Computed values

MgZn12 (I4/mmm) by DFT (r2SCAN) -> second-order elastic constant C11 126 GPa, second-order elastic constant C12 68.9 GPa, second-order elastic constant C13 68.4 GPa, second-order elastic constant C33 99.1 GPa, second-order elastic constant C44 24.7 GPa, second-order elastic constant C66 24.5 GPa